With LDA, we obtain for RbKMg6Cd2P6 (Fmm2, no. 42) (remark: doubtful: it includes the strain energy of another functional's geometry) an energy of mixing from KMg3CdP3 and RbMg3CdP3 in the Pmm2 structure of 0.434 meV/atom.